DFT results

When intermetallic Mg4YAu5 (No. 123) is calculated with r2SCAN+SOC, the average DOS within approximately ±0.4 eV of the Fermi level is 0.343 states/eV per atom.
We ran r²SCAN on Ba2Pd4Sn3Bi (C222) and found that its average DOS within approximately ±0.4 eV of the Fermi level is 0.488 states/eV per atom.
When a neutral Au vacancy (site 1 of 3) in La2Au4Al3Si (P-4m2) (30-atom cell) is calculated with r2SCAN+rVV10+SOC, the average DOS within approximately ±0.4 eV of the Fermi level is 0.461 states/eV per atom.
When a substitutional niobium impurity at the tungsten site (NbW) in zinc tungsten fluoride (ZnWF6) (No. 148) (1 in 4) is calculated with GGA-PBEsol, the average DOS within approximately ±0.4 eV of the Fermi level is 1.004 states/eV per atom.
When a neutral vanadium vacancy (Vac_{V}) (site 2 of 3) in intermetallic V6WMo (No. 123) (32-atom cell) is calculated with TM, the average DOS within approximately ±0.4 eV of the Fermi level is 1.367 states/eV per atom.
We ran r2SCAN+rVV10 on ruthenium dinitride (RuN2) (No. 58) and found that its average DOS within approximately ±0.4 eV of the Fermi level is 0.421 states/eV per atom.
We ran PBEsol+SOC on fluorite-type PtSn2 and found that its average DOS within approximately ±0.4 eV of the Fermi level is 0.391 states/eV per atom.
When neutral interstitial hydrogen (H_{i}) in intermetallic Nb3W5 (No. 229) (32-atom cell) is calculated with r2SCAN+SOC, the average DOS within approximately ±0.4 eV of the Fermi level is 0.455 states/eV per atom.
When a neutral carbon vacancy (VC) (site 4 of 4) in zirconium niobium carbide (Zr6NbC7) (No. 166) (42-atom cell) is calculated with GGA-PBEsol, the average DOS within approximately ±0.4 eV of the Fermi level is 0.238 states/eV per atom.
When a substitutional aluminum impurity at the gallium site (AlGa) (site 1 of 3) in intermetallic Ba2Pd3Ga4Sn (No. 21) (1 in 12) is calculated with rev-vdW-DF2, the average DOS within approximately ±0.4 eV of the Fermi level is 0.541 states/eV per atom.
When vanadium iron silicide (V2Fe3Si) (No. 194) is calculated with vdW-DF2, the average DOS within approximately ±0.4 eV of the Fermi level is 1.230 states/eV per atom, the spin polarization P close to the Fermi level is 2.47 % and the maximum local spin moment is 1.403 μB.
When a substitutional silver impurity at the yttrium site (AgY) in AlB2-type yttrium diboride (No. 191) (1 in 8) is calculated with HSE, the average DOS within approximately ±0.4 eV of the Fermi level is 0.162 states/eV per atom.
When a neutral Zn vacancy in TaFe4Zn (F-43m) (24-atom cell) is calculated with r2SCAN+rVV10, the average DOS within approximately ±0.4 eV of the Fermi level is 0.709 states/eV per atom, the spin polarization P close to the Fermi level is -16.96 %, the total spin magnetic moment of the cell is 27.4 μB and the maximum local spin moment is 2.188 μB.
We ran r²SCAN on a substitutional ruthenium impurity at the cobalt site (RuCo) (site 6 of 8) in intermetallic Co4Ni2Cu (No. 156) (4.17% Ru) and found that its average DOS within approximately ±0.4 eV of the Fermi level is 0.828 states/eV per atom, its spin polarization P close to the Fermi level is -62.12 %, its total spin magnetic moment of the cell is 50.97 μB and its maximum local spin moment is 1.994 μB.
We ran GGA-PBEsol on Pd substituting for Rh in Ca2Rh3P (R-3m) (1 in 12) and found that its average DOS within approximately ±0.4 eV of the Fermi level is 0.480 states/eV per atom.
We ran vdW-DF3-opt1 on a substitutional zirconium impurity at the niobium site (ZrNb) in intermetallic Nb3Au (No. 223) (1 in 24) and found that its average DOS within approximately ±0.4 eV of the Fermi level is 1.157 states/eV per atom.
When PtIn5 (Fmmm) is calculated with r²SCAN, the average DOS within approximately ±0.4 eV of the Fermi level is 0.226 states/eV per atom.
When Cd substituting for Mg (next to 4 Mg and 4 Zr) in Mg2ZrRh (F-43m) (1 in 16) is calculated with r2SCAN+SOC, the average DOS within approximately ±0.4 eV of the Fermi level is 0.790 states/eV per atom.
When zirconium nitride (Zr6N5) (No. 12) is calculated with HSE, the average DOS within approximately ±0.4 eV of the Fermi level is 0.311 states/eV per atom.
We ran HSE on a neutral cesium vacancy (VCs) (3-fold site) in cesium gold cadmium oxide (Cs2AuCdO) (No. 2) (30-atom cell) and found that its average DOS within approximately ±0.4 eV of the Fermi level is 0.119 states/eV per atom.
When a neutral niobium vacancy (VNb) (site 1 of 8) in Nb4AsP3 (No. 8) (32-atom cell) is calculated with r2SCAN+D3(BJ)+SOC, the average DOS within approximately ±0.4 eV of the Fermi level is 0.434 states/eV per atom.
We ran GGA-PBEsol on a neutral aluminum-on-gallium antisite (AlGa) (site 1 of 2) in intermetallic Ir4Ga3Al (No. 123) (32-atom cell) and found that its average DOS within approximately ±0.4 eV of the Fermi level is 0.316 states/eV per atom.
We ran r²SCAN on beryllium copper sulfide (Be3CuS4) (No. 215) and found that its average DOS within approximately ±0.4 eV of the Fermi level is 0.524 states/eV per atom and its mixing energy relative to BeS and CuS in the F-43m structure is 82.44 meV per atom.
When a substitutional silver impurity at the yttrium site (AgY) in ThSi2-type yttrium disilicide (10% Ag) is calculated with r²SCAN, the average DOS within approximately ±0.4 eV of the Fermi level is 0.414 states/eV per atom.
We ran r²SCAN on a neutral silicon vacancy (VSi) in CaPd2SiP (No. 107) (25-atom cell) and found that its average DOS within approximately ±0.4 eV of the Fermi level is 0.412 states/eV per atom.
When a substitutional bismuth impurity at the tin site (BiSn) (next to 6 S) in NbSnS3Se (No. 156) (1 in 6) is calculated with r2SCAN+D3(BJ), the average DOS within approximately ±0.4 eV of the Fermi level is 0.409 states/eV per atom.
When SrLaAgZn (Pm) is calculated with r²SCAN, the average DOS within approximately ±0.4 eV of the Fermi level is 0.878 states/eV per atom.
We ran GGA-PBEsol on a neutral calcium-on-strontium antisite (CaSr) in SrCaCuGe2Si (No. 69) (24-atom cell) and found that its average DOS within approximately ±0.4 eV of the Fermi level is 0.258 states/eV per atom.
When Sr substituting for U in UIr2Si2 (I4/mmm) (1 in 6) is calculated with HSE, the average DOS within approximately ±0.4 eV of the Fermi level is 0.221 states/eV per atom, the spin polarization P close to the Fermi level is -7.37 %, the total spin magnetic moment of the cell is 2.512 μB and the maximum local spin moment is 2.424 μB.
When W substituting for Mo (site 3 of 3) in Mo3Rh5 (Amm2) (1 in 12) is calculated with r2SCAN+rVV10, the average DOS within approximately ±0.4 eV of the Fermi level is 0.744 states/eV per atom.
When a neutral Zr-on-Bi antisite in Zr6GaBi2 (P-62m) (27-atom cell) is calculated with r2SCAN+SOC, the average DOS within approximately ±0.4 eV of the Fermi level is 0.660 states/eV per atom.
We ran r²SCAN on a substitutional arsenic impurity at the oxygen site (AsO) (site 2 of 3) in Ba6O5F (No. 12) (1 in 15) and found that its average DOS within approximately ±0.4 eV of the Fermi level is 0.159 states/eV per atom.